Simulation summary

## ordered Hf0.5Zr0.5O2 (space group Pmmn)
DFT (LDA) results
calculated band gap: 4.1 eV

## 6H-SiC (space group P6_3mc), neutral antisite C on the Si sublattice (site 2 of 3), 48-atom supercell
HSE06@PBE results
calculated widest gap near the Fermi level: 2.788 eV
calculated gap between filled and empty levels: 2.788 eV
experiment: undoped SiC (6H, P63mc): band gap = 3.02 eV

## AgCuAl (space group Imm2), (010)-oriented surface, 6.3 Å thick film
DFT-PBEsol results
mean distance to the nearest neighbour: 2.549 Å
distance between the film's outermost nuclei: 4.737 Å
shortest distance between two atoms: 2.452 Å

## zinc blende CdSe, (110)-oriented surface, 12.9 Å thick film
PBE+D4 results
remark: doubtful: it includes the strain energy of another functional's geometry
surface energy: 0.4 J/m2

## gamma-Li3BN2, Si atom occupying a N lattice site, 1 out of 8
PBE0 results
calculated gap between filled and empty levels: 0.000 eV

## Hf2GeSi3N8 (space group Cm)
PET-MAD-S 1.6 (machine-learned potential) results
volume: 10 Å³/atom

## CsKBr2 (space group R-3m), neutral Cs-on-K antisite, 28-atom cell, from the pure elements
DFT-PBE results
formation energy: 0.0 eV

## WGe2 (space group I4/mmm), Mo substituting for W, 1 in 9
DFT-PBEsol results
density of states within about 0.4 eV of the Fermi level: 0.268 states/eV per atom

## TaMo2SnSe3S5 (space group P3m1)
PBE+D3(BJ) results
density of states within about 0.4 eV of the Fermi level: 0.330 states/eV per atom
energy of mixing from TaMo2SnS8 and TaMo2SnSe8 in the P-6m2 structure: 12.77 meV/atom

## Hf2ZrMoPb2 (space group Immm)
r²SCAN+SOC results
calculated band gap: 0.0 eV

## TiIrO4 (space group Cmmm), (010)-oriented surface, 6.4 Å thick film
DFT-PBE results
work function: 5.9 eV

## InAlN2 (space group P3m1)
r²SCAN+rVV10 results
calculated widest gap near the Fermi level: 0.909 eV
calculated gap between filled and empty levels: 0.909 eV
experiment: Al0.5In0.5N (alloy, wurtzite, P63mc): optical gap = 2.56 eV (film, sputtered on sapphire, degenerate n-type 10^20-10^21 cm-3, Burstein-Moss shifted)

## AlOCl (space group Pmmn), isolated sheet, 1 layer thick
PBE+D3 results
cleavage energy: 0.2 J/m2

## BaSrHfZrO6 (space group F-43m)
DFT (r2SCAN) results
calculated band gap: 4.0 eV

## WSeTe (space group P63mc), neutral Se vacancy, 24-atom cell, from the pure elements
PET-OMat-S (machine-learned potential) results
remark: doubtful: it includes the strain energy of another functional's geometry
formation energy: 3.4 eV

## ordered ZnS0.5Se0.5 (space group R3m), Bi atom occupying a Se lattice site, x_Bi = 14.3%
vdW-DF2 results
remark: doubtful: the moment doesn't fit the electron count, so bands are partly filled on this k-mesh
net spin moment of the cell: 0.757 μB
largest spin moment on one atom: 0.277 μB

## Ti2CS (space group P6_3/mmc), (11-20)-oriented surface, 6.3 Å thick film
DFT (r2SCAN) results
work function: 3.9 eV

## BaSrGa3Al (space group P3m1)
DFT-PBEsol results
bulk modulus: 42 GPa

## 1T-PtSe2 (space group P-3m1), -2% biaxial strain in the (0001) plane
DFT-PBE results
density of states within about 0.4 eV of the Fermi level: 0.253 states/eV per atom

## GaAl5 (space group C2/m), (100) surface, 18.1 Å film
DFT (r2SCAN) results
remark: doubtful: it includes the strain energy of another functional's geometry
surface energy: 1.1 J/m2

## Rb2KTaO8 (space group I-42m), neutral Rb vacancy, 24-atom cell
DFT (r2SCAN) results
net spin moment of the cell: 1 μB
largest spin moment on one atom: 0.110 μB

## ordered Sn0.5Si0.5O2 (space group Cmmm), (010)-oriented surface, 9.7 Å thick film
DFT-PBEsol results
electron affinity: 5.7 eV

## BiSbS2I2 (space group Pmc2_1), isolated sheet, 2-layer-thick film
PBE+D3(BJ) results
cleavage energy: 0.6 J/m2

## Sn2SSe3 (space group P3m1), N substituting for S, 1 in 4
PBE+D3(BJ) results
remark: doubtful
substitution energy: 3.2 eV

## MnFeP2S6 (space group C2)
rev-vdW-DF2 results
formation energy: -0.4 eV/atom

## anatase TiO2, (110)-oriented surface, 4.0 Å thick film
hybrid DFT (HSE06) results
electron affinity: 3.5 eV
experiment: TiO2 (anatase, I41/amd): electron affinity = 4.1 eV (conduction band minimum relative to vacuum)

## ZrTiSi2 (space group Pmn21)
DFT (r2SCAN) results
density of states within about 0.2 eV of the Fermi level: 0.263 states/eV per atom

## Al3P2As (space group Imm2), (100) surface, 5.8 Å film
HSE06@PBE results
ionization potential: 5.9 eV

## chalcopyrite ZnGeAs2 (space group I-42d), S substituting for As, 1 in 16
DFT-PBE results
lattice constant a: 5.762 Å
lattice constant c: 11.35 Å
mean distance from the doped site to its 4 nearest neighbours: 2.485 Å
change in volume per atom: 0.208 %

## YCu, thin (110)-oriented layer, ca. 7 Å thick
DFT (LDA) results
work function: 3.4 eV

## Na3LiTa2Nb2O12 (space group Cm)
DFT-PBE results
remark: doubtful
hole mass (harmonic mean over directions): 5.186 m_e

## PtAs2 (space group C2/m), (001)-oriented surface, 11.0 Å thick film
optB88-vdW results
remark: doubtful: it includes the strain energy of another functional's geometry
surface energy: 0.8 J/m2